Relaxed structures from a DFT study of these cases:
- an O vacancy with added 2 H near the interface of amorphous Al2O3 on β-Ga2O3(-201)
- an O vacancy near the interface of amorphous Al2O3 on β-Ga2O3(-201)

They can include metastable forms and reference structures, such as a clean host or a free molecule. Learned potentials proposed many of the starting structures, and made any amorphous part.

A periodic cell (Al48Ga60H2O161, charge +2), relaxed in r2SCAN:
271
Lattice="10.5862 0 0 0.3246 10.5813 0 0 0 25.3893" pbc="T T T"
Al 0.462 9.934 0.024
Ga 5.974 8.68 0.122
Ga 3.683 6.658 0.209
Ga 9.884 2.257 0.341
Ga 7.832 0.142 0.417
Ga 1.693 4.237 0.432
O 3.379 4.859 0.822
O 5.449 6.945 0.791
O 7.602 9.079 1.045
O 0.987 2.677 1.09
O 0.398 5.516 1.073
O 4.766 9.952 1.102
O 9.594 0.471 1.18
O 3.885 1.913 1.233
O 6.212 4.017 1.15
O 8.39 6.135 1.159
O 6.655 1.43 1.263
O 2.616 7.689 1.283
O 10.489 8.492 1.31
O 1.852 10.431 1.314
O 8.826 3.383 1.415
Ga 6.465 5.883 2.008
Ga 4.345 3.761 2.074
Ga 2.084 1.603 2.222
Ga 1.042 7.183 2.23
Ga 8.696 8.023 2.179
Ga 3.218 9.277 2.151
Ga 5.076 0.792 2.403
Ga 7.277 2.897 2.465
Ga 9.392 4.945 2.465
Ga 10.848 10.113 2.623
O 4.949 5.306 3.128
O 2.775 3.206 3.171
O 7.13 7.356 3.162
O 3.326 0.389 3.295
O 5.512 2.526 3.327
O 7.673 4.637 3.349
O 9.898 6.714 3.257
O 2.068 6.038 3.434
O 4.284 8.199 3.424
O 1.494 8.832 3.403
O 0.638 1.074 3.497
O 9.269 9.444 3.465
O 6.452 10.267 3.522
O 8.322 1.777 3.613
O 10.519 3.941 3.586
Ga 3.788 6.498 3.928
Ga 5.992 8.539 3.993
Ga 7.8 0.104 4.14
Ga 10.014 2.267 4.132
Ga 1.665 4.358 4.056
Ga 3.203 0.532 5.138
Ga 9.755 6.889 5.114
Ga 5.383 2.659 5.17
Ga 7.563 4.777 5.182
Ga 1.387 8.96 5.231
O 4.892 0.983 5.744
O 7.066 3.104 5.774
O 9.254 5.226 5.753
O 0.838 7.297 5.76
O 3.059 9.458 5.773
O 4.227 3.846 5.934
O 1.49 4.494 5.934
O 6.418 5.967 5.944
O 3.665 6.617 5.853
O 5.865 8.725 5.891
O 7.695 0.273 5.994
O 2.076 1.718 5.978
O 9.877 2.399 5.995
O 8.615 8.063 5.95
O 10.806 10.168 5.993
Ga 4.848 5.395 6.904
Ga 1.902 6.24 6.933
Ga 7.053 7.506 6.929
Ga 4.105 8.36 6.914
Ga 0.516 1.14 6.965
Ga 8.12 2.03 6.98
Ga 2.687 3.263 6.955
Ga 10.299 4.148 6.966
Ga 9.24 9.592 6.966
Ga 6.265 10.49 6.954
O 9.332 0.789 7.999
O 6.585 1.442 8.042
O 0.92 2.908 7.997
O 8.745 3.559 8.044
O 3.105 5.032 7.967
O 0.359 5.653 8.027
O 5.282 7.137 7.952
O 2.541 7.779 7.963
O 7.465 9.25 7.984
O 4.734 9.893 7.995
O 3.717 2.216 8.232
O 5.87 4.341 8.209
O 8.074 6.459 8.221
O 10.263 8.547 8.24
O 1.528 0.097 8.26
Ga 3.248 0.514 8.735
Ga 5.413 2.651 8.748
Ga 7.568 4.783 8.717
Ga 1.391 8.967 8.743
Ga 9.781 6.861 8.762
Ga 9.206 0.93 9.826
Ga 0.791 3.059 9.832
Ga 2.969 5.183 9.812
Ga 5.161 7.287 9.793
Ga 7.34 9.417 9.826
O 2.482 3.506 10.408
O 4.656 5.624 10.407
O 6.842 7.737 10.407
O 9.027 9.856 10.427
O 0.267 1.413 10.482
H 8.212 2.056 10.518
O 5.865 0.034 10.642
O 3.13 0.668 10.619
O 5.372 2.78 10.645
O 7.458 4.875 10.618
O 1.827 6.362 10.65
O 3.995 8.459 10.592
O 1.252 9.107 10.622
O 10.222 4.227 10.689
O 9.652 6.998 10.652
Ga 1.372 0.276 11.588
Ga 3.509 2.437 11.63
Ga 5.68 4.57 11.629
Ga 2.462 7.889 11.646
Ga 10.093 8.751 11.63
Ga 4.621 9.969 11.602
Ga 8.665 3.871 11.689
Ga 0.293 5.818 11.679
Ga 7.871 6.723 11.667
Ga 6.33 1.521 11.782
O 1.979 1.817 12.621
O 4.153 3.969 12.639
O 10.73 10.299 12.616
O 4.691 1.203 12.742
O 7.001 3.262 12.679
O 6.339 6.073 12.66
O 8.535 8.216 12.657
O 2.875 9.623 12.653
O 7.55 0.485 12.783
O 9.105 5.457 12.763
O 0.679 7.548 12.776
O 5.689 8.931 12.813
O 1.315 4.707 12.854
O 3.479 6.867 12.927
O 9.649 2.675 12.991
Ga 9.243 0.828 13.387
Ga 0.931 3.032 13.428
Ga 5.179 7.284 13.45
Ga 7.362 9.381 13.412
Ga 3.001 5.179 13.45
H 9.197 3.163 13.84
Al 2.775 9.743 14.432
Al 6.843 3.394 14.52
Al 4.637 1.212 14.557
Al 9.136 5.571 14.591
Al 0.563 7.668 14.605
O 6.284 1.768 14.947
O 8.603 3.846 14.898
O 4.434 10.149 14.919
O 1.286 0.274 15.132
O 0.183 5.993 15.1
O 9.091 0.996 15.187
O 0.731 2.927 15.229
O 5.675 4.56 15.188
O 2.158 8.252 15.161
O 7.26 9.527 15.242
O 2.881 5.058 15.253
O 7.995 6.7 15.299
O 5.328 7.394 15.291
O 3.506 2.328 15.358
O 9.973 8.779 15.393
Al 6.422 6.114 15.943
Al 1.853 1.719 16.037
Al 7.273 0.71 16.134
Al 4.049 3.914 16.112
Al 5.541 9.072 16.158
Al 10.498 10.362 16.194
Al 9.667 2.729 16.284
Al 8.452 8.32 16.447
Al 1.359 5.176 16.457
O 5.61 0.168 17.014
O 7.948 2.356 16.961
Al 2.335 8.324 16.983
O 0.102 1.39 17.136
O 10.458 4.191 17.184
O 3.947 9.062 17.248
O 8.697 10.247 17.242
O 1.489 6.794 17.33
O 6.733 8.093 17.324
O 2.639 4.177 17.422
O 6.965 5.252 17.369
O 1.033 9.484 17.446
O 2.595 1.041 17.556
O 5.091 3.541 17.647
O 9.305 7.204 17.695
Al 4.084 0.147 17.928
Al 6.973 3.418 18.088
Al 1.068 0.439 18.317
Al 8.23 5.937 18.374
Al 3.803 4.114 18.729
Al 0.328 7.417 18.706
Al 7.787 0.495 18.873
Al 10.218 4.097 18.938
O 8.463 4.239 18.982
O 6.634 1.895 19.122
Al 6.612 8.247 19.122
O 4.169 5.561 19.648
O 10.692 5.742 19.552
O 2.095 7.897 19.597
O 4.382 0.432 19.663
O 7.478 6.788 19.719
O 4.91 8.334 19.703
O 7.54 9.601 19.719
O 0.478 2.853 19.841
O 9.158 0.673 19.893
O 10.297 8.578 19.924
O 1.177 0.155 19.973
O 3.487 2.921 19.984
Al 3.596 7.169 20.12
Al 5.226 2.056 20.27
Al 1.946 3.055 20.822
Al 4.414 9.705 20.802
Al 10.536 1.258 20.925
O 5.82 3.709 20.937
Al 1.23 9.085 20.867
Al 9.062 9.578 20.896
Al 5.031 5.287 21.33
Al 0.327 5.812 21.31
Al 7.985 6.48 21.402
O 1.666 4.65 21.66
O 9.244 5.224 21.831
O 4.085 6.846 21.798
O 2.916 9.405 21.767
O 8.647 8.015 21.931
O 10.602 10.221 21.931
O 5.411 1.462 21.961
O 1.57 1.812 21.956
O 0.912 7.321 21.992
O 6.404 6.226 22.073
O 5.549 9.302 22.082
O 9.498 2.197 22.234
O 8.147 10.538 22.315
Al 6.162 0.055 22.748
O 4.288 4.384 22.741
Al 5.612 3.121 22.752
Al 5.483 7.628 22.83
Al 8.895 3.723 22.897
Al 9.257 0.639 23.224
Al 2.653 4.748 23.164
O 7.194 3.694 23.477
Al 3.104 9.399 23.561
Al 1.74 1.71 23.682
Al 0.983 7.362 23.732
Al 8.626 8.277 23.684
O 6.918 7.949 23.996
O 3.057 0.52 24.098
O 2.064 3.398 24.148
O 2.194 6.12 24.211
O 9.871 7.029 24.236
O 4.267 8.144 24.189
O 1.525 8.944 24.263
O 0.237 1.021 24.361
O 5.272 2.409 24.398
O 9.755 4.133 24.41
O 9.408 9.72 24.408
O 6.201 10.489 24.503
O 8.26 1.667 24.676
Al 4.489 0.966 25.138
Al 6.819 2.877 25.134
Al 9.583 5.649 25.293

A periodic cell (Al48Ga60H2O161, charge +2), relaxed in r2SCAN:
271
Lattice="10.5862 0 0 0.3246 10.5813 0 0 0 25.3893" pbc="T T T"
Al 0.464 9.931 0.023
Ga 5.975 8.677 0.123
Ga 3.682 6.658 0.211
Ga 9.882 2.257 0.338
Ga 7.833 0.14 0.417
Ga 1.69 4.238 0.427
O 3.377 4.859 0.821
O 5.447 6.945 0.795
O 7.602 9.079 1.047
O 0.985 2.678 1.087
O 6.206 4.015 1.147
O 0.397 5.516 1.071
O 4.766 9.95 1.103
O 9.593 0.471 1.179
O 3.882 1.91 1.23
O 8.387 6.135 1.156
O 6.653 1.428 1.26
O 2.615 7.691 1.285
O 10.489 8.495 1.309
O 1.853 10.43 1.312
O 8.822 3.381 1.413
Ga 6.461 5.881 2.011
Ga 4.343 3.76 2.07
Ga 2.083 1.602 2.217
Ga 1.039 7.187 2.23
Ga 8.693 8.024 2.179
Ga 3.217 9.278 2.154
Ga 5.075 0.789 2.402
Ga 7.272 2.894 2.462
Ga 9.385 4.949 2.462
Ga 10.846 10.113 2.621
O 4.943 5.306 3.13
O 2.771 3.206 3.166
O 7.127 7.357 3.168
O 3.325 0.389 3.295
O 5.507 2.526 3.322
O 7.663 4.64 3.34
O 9.893 6.722 3.251
O 2.065 6.043 3.431
O 4.281 8.202 3.429
O 1.49 8.837 3.409
O 0.636 1.074 3.493
O 9.268 9.445 3.468
O 6.45 10.267 3.526
O 8.315 1.774 3.611
O 10.514 3.943 3.577
Ga 3.783 6.502 3.93
Ga 1.66 4.362 4.042
Ga 5.988 8.54 4
Ga 7.798 0.101 4.149
Ga 10.01 2.268 4.116
Ga 3.199 0.532 5.139
Ga 9.738 6.919 5.107
Ga 5.373 2.663 5.163
Ga 7.544 4.793 5.171
Ga 1.373 8.973 5.239
O 9.239 5.248 5.724
O 4.887 0.991 5.75
O 7.055 3.115 5.761
O 0.825 7.306 5.758
O 3.044 9.467 5.785
O 4.216 3.857 5.917
O 1.484 4.502 5.918
O 6.404 5.98 5.942
O 3.653 6.627 5.856
O 5.852 8.735 5.899
O 7.683 0.283 6.003
O 2.063 1.714 5.969
O 9.869 2.409 5.977
O 8.603 8.089 5.952
O 10.791 10.178 6.017
Ga 2.684 3.265 6.924
Ga 10.282 4.169 6.919
Ga 4.833 5.406 6.902
Ga 1.893 6.253 6.933
Ga 7.044 7.52 6.93
Ga 4.093 8.367 6.927
Ga 0.495 1.15 6.971
Ga 8.114 2.044 6.961
Ga 9.222 9.614 7.001
Ga 6.255 10.498 6.971
O 9.305 0.838 8.031
O 0.916 2.913 7.95
O 8.731 3.593 8.002
O 3.094 5.042 7.967
O 0.35 5.649 8.009
O 5.273 7.142 7.963
O 2.518 7.8 7.964
O 7.45 9.254 7.999
O 4.716 9.903 7.997
O 6.585 1.456 8.057
O 3.701 2.215 8.213
O 5.849 4.342 8.192
O 8.071 6.471 8.206
O 10.251 8.553 8.244
O 1.491 0.139 8.306
Ga 3.233 0.52 8.738
Ga 5.39 2.657 8.748
Ga 7.542 4.804 8.693
Ga 1.369 8.991 8.75
Ga 9.781 6.858 8.758
Ga 0.834 3.173 9.737
Ga 8.898 1.152 9.835
Ga 2.994 5.197 9.821
Ga 5.188 7.27 9.814
Ga 7.371 9.375 9.857
O 2.508 3.503 10.384
O 4.683 5.602 10.416
O 6.875 7.69 10.428
O 9.026 9.953 10.408
O 0.249 1.485 10.51
O 3.121 0.634 10.627
O 5.328 2.742 10.633
O 10.223 4.231 10.62
O 7.476 4.808 10.597
O 9.67 7.026 10.63
O 3.997 8.419 10.614
O 1.269 9.111 10.63
O 6.187 10.572 10.648
O 1.811 6.33 10.662
Ga 8.608 3.399 11.254
H 10.513 1.863 11.357
Ga 1.445 0.187 11.643
Ga 3.499 2.422 11.635
Ga 5.705 4.528 11.638
Ga 10.082 8.785 11.604
Ga 4.638 9.925 11.609
Ga 0.231 5.785 11.697
Ga 7.927 6.64 11.694
Ga 2.447 7.836 11.664
Ga 6.309 1.487 11.785
O 1.948 1.809 12.599
O 4.147 3.941 12.644
O 8.544 8.227 12.629
O 10.73 10.327 12.594
O 4.668 1.165 12.745
O 6.921 3.208 12.65
O 6.359 6.029 12.675
O 2.904 9.581 12.687
O 7.529 0.469 12.818
O 9.684 2.597 12.803
O 1.304 4.68 12.845
O 9.164 5.54 12.752
O 0.707 7.575 12.777
O 5.694 8.898 12.831
O 3.486 6.828 12.936
Ga 9.228 0.861 13.381
Ga 0.855 3.018 13.409
Ga 2.984 5.142 13.447
Ga 5.19 7.242 13.446
Ga 7.371 9.355 13.418
H 8.983 3.441 13.957
Al 6.756 3.385 14.448
Al 9.148 5.652 14.522
Al 2.802 9.706 14.463
Al 4.634 1.19 14.557
Al 0.587 7.666 14.598
O 8.567 3.872 14.776
O 4.451 10.13 14.939
O 6.271 1.762 14.956
O 1.302 0.24 15.139
O 0.188 5.996 15.107
O 9.108 0.994 15.193
O 0.706 2.883 15.218
O 5.656 4.558 15.187
O 2.18 8.222 15.184
O 2.863 5.032 15.253
O 7.991 6.705 15.301
O 5.329 7.381 15.294
O 7.274 9.512 15.252
O 3.504 2.312 15.355
O 9.984 8.766 15.393
Al 6.421 6.107 15.942
Al 1.864 1.696 16.026
Al 7.283 0.707 16.128
Al 4.038 3.901 16.116
Al 5.555 9.057 16.162
Al 10.516 10.339 16.189
Al 9.71 2.667 16.308
Al 8.455 8.314 16.444
Al 1.358 5.168 16.457
O 7.97 2.382 16.926
O 5.627 0.154 17.022
Al 2.351 8.296 17.006
O 0.122 1.355 17.148
O 10.46 4.163 17.175
O 8.705 10.249 17.246
O 1.496 6.772 17.344
O 6.739 8.078 17.33
O 3.96 9.045 17.259
O 2.639 4.163 17.427
O 6.981 5.239 17.355
O 1.042 9.456 17.453
O 2.609 1.022 17.552
O 5.096 3.537 17.645
O 9.309 7.199 17.694
Al 4.1 0.133 17.929
Al 6.986 3.415 18.072
Al 1.093 0.408 18.319
Al 8.236 5.93 18.371
Al 3.809 4.106 18.73
Al 0.33 7.41 18.705
Al 7.79 0.475 18.877
Al 10.221 4.088 18.936
O 8.468 4.232 18.98
O 6.648 1.888 19.103
Al 6.614 8.234 19.126
O 4.174 5.555 19.649
O 10.693 5.734 19.55
O 2.103 7.893 19.596
O 4.394 0.424 19.663
O 7.48 6.774 19.718
O 4.915 8.324 19.71
O 7.543 9.586 19.724
O 0.48 2.846 19.84
O 9.158 0.662 19.898
O 10.301 8.568 19.927
O 1.183 0.144 19.977
O 3.494 2.911 19.984
Al 3.6 7.161 20.126
Al 5.239 2.05 20.262
Al 1.951 3.047 20.82
Al 4.42 9.699 20.805
Al 10.539 1.25 20.924
O 5.828 3.701 20.932
Al 1.234 9.075 20.871
Al 9.068 9.568 20.901
Al 5.037 5.279 21.329
Al 0.33 5.804 21.308
Al 7.989 6.47 21.403
O 1.671 4.643 21.656
O 9.248 5.216 21.831
O 4.087 6.836 21.803
O 2.921 9.397 21.768
O 8.65 8.006 21.932
O 10.607 10.213 21.933
O 5.423 1.454 21.955
O 1.573 1.806 21.955
O 0.917 7.314 21.99
O 6.408 6.219 22.073
O 5.552 9.294 22.085
O 9.501 2.19 22.234
O 8.151 10.527 22.318
Al 6.166 0.048 22.749
Al 5.616 3.112 22.747
O 4.292 4.373 22.735
Al 5.485 7.621 22.833
Al 8.897 3.716 22.896
Al 9.26 0.633 23.225
Al 2.658 4.744 23.161
O 7.195 3.689 23.475
Al 3.106 9.393 23.563
Al 1.742 1.706 23.681
Al 0.984 7.357 23.73
Al 8.627 8.273 23.684
O 6.92 7.943 23.998
O 3.058 0.516 24.097
O 2.066 3.395 24.146
O 2.195 6.114 24.209
O 9.872 7.025 24.234
O 4.268 8.138 24.191
O 1.526 8.939 24.262
O 0.239 1.016 24.36
O 5.274 2.402 24.393
O 9.756 4.128 24.411
O 9.41 9.715 24.41
O 6.202 10.483 24.503
O 8.26 1.664 24.674
Al 4.49 0.962 25.138
Al 6.818 2.874 25.133
Al 9.582 5.646 25.291

A periodic cell (Al48Ga60H2O161, charge +2), relaxed in r2SCAN:
271
Lattice="10.5862 0 0 0.3246 10.5813 0 0 0 25.3893" pbc="T T T"
Al 0.507 9.896 0.012
Ga 6.016 8.647 0.11
Ga 3.731 6.63 0.225
Ga 9.928 2.23 0.322
Ga 7.876 0.114 0.412
Ga 1.75 4.219 0.37
O 3.432 4.829 0.795
O 5.497 6.919 0.781
O 1.041 2.655 1.02
O 0.46 5.49 1.037
O 7.647 9.046 1.014
O 9.636 0.449 1.149
O 8.435 6.104 1.137
O 4.803 9.936 1.08
O 6.702 1.413 1.249
O 3.912 1.887 1.228
O 6.231 4.004 1.161
O 8.809 3.362 1.344
O 2.647 7.674 1.26
O 10.524 8.474 1.29
O 1.887 10.412 1.289
Ga 6.486 5.861 2.026
Ga 4.369 3.746 2.08
Ga 2.11 1.593 2.201
Ga 1.072 7.169 2.22
Ga 8.728 8.005 2.173
Ga 3.24 9.262 2.153
Ga 5.089 0.78 2.42
Ga 7.294 2.883 2.487
Ga 9.399 4.936 2.457
Ga 10.876 10.102 2.608
O 2.786 3.2 3.148
O 4.96 5.298 3.129
O 9.918 6.708 3.235
O 7.154 7.347 3.151
O 3.339 0.374 3.283
O 5.526 2.514 3.319
O 7.689 4.631 3.335
O 2.094 6.026 3.409
O 4.314 8.181 3.398
O 1.52 8.825 3.386
O 9.29 9.441 3.437
O 0.658 1.074 3.458
O 10.54 3.915 3.528
O 6.484 10.245 3.492
O 8.357 1.757 3.581
Ga 3.801 6.494 3.942
Ga 1.675 4.354 4.042
Ga 6.011 8.527 3.999
Ga 7.821 0.093 4.138
Ga 10.039 2.256 4.132
Ga 3.182 0.553 5.133
Ga 9.741 6.92 5.101
Ga 5.364 2.68 5.171
Ga 7.548 4.806 5.18
Ga 1.378 8.982 5.222
O 4.88 0.995 5.709
O 7.06 3.12 5.727
O 9.251 5.246 5.704
O 0.83 7.316 5.729
O 3.054 9.471 5.748
O 3.649 6.64 5.847
O 2.045 1.751 5.936
O 4.204 3.876 5.909
O 1.475 4.519 5.908
O 6.394 6.002 5.914
O 8.593 8.102 5.918
O 5.849 8.748 5.882
O 10.788 10.201 5.949
O 7.675 0.299 5.975
O 9.863 2.426 5.972
Ga 2.657 3.29 6.941
Ga 4.831 5.422 6.904
Ga 1.882 6.27 6.926
Ga 7.031 7.542 6.924
Ga 4.084 8.392 6.925
Ga 0.494 1.169 6.957
Ga 8.093 2.064 6.972
Ga 10.276 4.179 6.952
Ga 9.222 9.632 6.955
Ga 6.24 10.526 6.952
O 5.255 7.163 7.949
O 9.314 0.813 7.962
O 6.54 1.491 8.008
O 0.893 2.944 7.974
O 8.708 3.608 7.993
O 3.083 5.061 7.955
O 0.33 5.696 7.993
O 2.511 7.814 7.95
O 7.439 9.292 7.975
O 4.709 9.933 7.988
O 1.522 0.118 8.215
O 3.683 2.237 8.19
O 5.856 4.367 8.18
O 8.058 6.494 8.175
O 10.248 8.583 8.206
Ga 7.547 4.828 8.724
Ga 9.753 6.903 8.739
Ga 1.365 9.009 8.741
Ga 3.221 0.552 8.751
Ga 5.364 2.692 8.75
Ga 9.169 0.974 9.801
Ga 0.736 3.107 9.819
Ga 2.953 5.211 9.807
Ga 5.119 7.309 9.802
Ga 7.29 9.478 9.824
O 0.258 1.428 10.407
H 8.14 2.059 10.356
O 2.422 3.555 10.405
O 4.631 5.647 10.428
O 6.788 7.801 10.398
O 8.986 9.898 10.406
O 3.091 0.715 10.629
O 5.212 2.816 10.615
O 10.135 4.291 10.599
O 7.448 5 10.584
O 1.797 6.4 10.633
O 9.612 7.065 10.618
O 3.958 8.513 10.577
O 1.205 9.172 10.613
O 5.833 0.102 10.657
Ga 1.299 0.354 11.614
Ga 3.457 2.495 11.644
Ga 0.206 5.858 11.594
Ga 7.808 6.74 11.627
Ga 2.403 7.963 11.608
Ga 10.027 8.824 11.626
Ga 4.581 10.033 11.597
Ga 8.628 3.871 11.701
Ga 5.683 4.557 11.682
Ga 6.294 1.609 11.796
O 6.99 3.258 12.428
O 1.917 1.887 12.634
O 8.469 8.251 12.636
O 10.643 10.365 12.637
O 4.07 4.046 12.678
O 9.018 5.505 12.737
O 6.28 6.115 12.671
O 0.625 7.608 12.729
O 2.833 9.698 12.65
O 4.673 1.306 12.789
O 9.611 2.666 12.84
O 1.157 4.743 12.793
O 5.614 8.998 12.832
O 7.449 0.537 12.872
O 3.4 6.948 12.901
Ga 2.83 5.266 13.283
Ga 9.15 0.971 13.375
Ga 0.745 3.062 13.386
Ga 5.115 7.325 13.409
Ga 7.307 9.415 13.411
H 8.225 3.476 14.274
Al 2.755 9.843 14.416
Al 8.967 5.678 14.523
Al 0.492 7.762 14.52
Al 4.639 1.411 14.589
O 4.385 10.329 14.977
O 1.222 0.324 15.139
O 8.49 3.975 15.072
O 2.542 5.198 15.113
O 10.591 6.12 15.071
O 2.096 8.33 15.107
O 9.019 1.091 15.231
O 0.647 2.978 15.228
O 7.899 6.882 15.225
O 5.222 7.525 15.247
O 6.15 1.997 15.348
O 3.379 2.458 15.307
O 7.183 9.605 15.259
O 9.929 8.861 15.351
O 5.381 4.747 15.626
Al 3.727 4.143 15.84
Al 1.796 1.772 16.023
Al 6.353 6.369 16.054
Al 5.465 9.161 16.104
Al 10.489 10.421 16.146
Al 7.211 0.73 16.177
Al 9.615 2.744 16.259
Al 1.134 5.317 16.312
Al 6.585 3.557 16.412
Al 8.448 8.336 16.383
Al 2.279 8.354 16.906
O 7.92 2.445 17.132
O 7.231 5.218 17.123
O 5.598 0.08 17.158
O 0.07 1.43 17.152
O 10.44 4.258 17.194
O 3.882 9.054 17.232
O 8.666 10.219 17.231
O 1.452 6.82 17.284
O 6.665 7.943 17.277
O 2.895 4.225 17.395
O 0.992 9.504 17.431
O 2.565 1.065 17.549
O 9.32 7.22 17.672
Al 4.009 0.096 17.939
O 5.585 3.421 18
Al 1.03 0.447 18.32
Al 8.34 5.857 18.298
Al 4.058 4.039 18.671
Al 0.353 7.401 18.686
Al 7.867 0.273 18.891
Al 10.324 4.065 18.945
Al 7.064 3.238 19.099
O 8.564 4.218 19.143
Al 6.635 8.114 19.088
O 6.735 1.538 19.429
O 10.747 5.719 19.537
O 4.317 5.503 19.604
O 2.145 7.812 19.608
O 4.311 0.329 19.694
O 7.505 6.64 19.66
O 4.945 8.233 19.686
O 7.64 9.391 19.715
O 9.266 0.569 19.846
O 0.581 2.789 19.787
O 10.357 8.51 19.942
O 1.254 0.08 19.961
O 3.606 2.873 19.956
Al 3.639 7.059 20.099
Al 5.162 1.849 20.289
O 6.077 3.667 20.652
Al 2.041 3.003 20.777
Al 4.423 9.567 20.796
Al 10.619 1.172 20.923
Al 1.296 9.008 20.867
Al 9.133 9.48 20.923
Al 5.184 5.217 21.232
Al 0.408 5.771 21.295
Al 8.072 6.414 21.358
O 1.771 4.612 21.593
O 9.329 5.166 21.82
O 4.158 6.729 21.782
O 2.955 9.317 21.785
O 1.642 1.773 21.924
O 8.708 7.94 21.934
O 10.661 10.16 21.93
O 5.438 1.446 21.998
O 6.494 6.158 22.045
O 0.975 7.271 21.995
O 5.604 9.238 22.049
O 9.551 2.144 22.19
O 8.193 10.493 22.275
O 4.402 4.228 22.548
Al 6.537 10.569 22.733
Al 5.685 3.019 22.848
Al 5.545 7.561 22.819
Al 8.97 3.668 22.886
Al 2.788 4.717 23.084
Al 9.303 0.59 23.212
O 7.257 3.642 23.458
Al 3.15 9.355 23.577
Al 1.803 1.68 23.662
Al 1.051 7.303 23.735
Al 8.684 8.206 23.694
O 6.966 7.896 23.979
O 3.114 0.485 24.083
O 2.182 3.375 24.085
O 2.294 6.065 24.159
O 9.934 6.97 24.225
O 4.326 8.101 24.166
O 0.29 0.985 24.324
O 1.574 8.892 24.263
O 9.827 4.081 24.391
O 9.455 9.671 24.382
O 5.34 2.377 24.458
O 6.243 10.447 24.478
O 8.308 1.618 24.64
Al 4.535 0.912 25.162
Al 6.903 2.839 25.202
Al 9.635 5.596 25.289
